DFT results

Q: What does r2SCAN+rVV10 give for CuLiSiTe₄Tl₂ (P1, #1)?
A: The volume is 28.0 Å³/atom.

Q: What does r2SCAN+U give for Fe₃Mn₁₂NaNiO₃₆W₆ (P1, #1)?
A: The volume is 11.5 Å³/atom.

Q: What does DFT-r2SCAN give for Ir₅O₈ (P1̄, #2) (treated as non-magnetic)?
A: The volume is 11.0 Å³/atom.

Task: estimate the r2SCAN+rVV10 result for As₂NeRu (P3̄m1, #164) (treated as non-magnetic).
Answer: volume 19.0 Å³/atom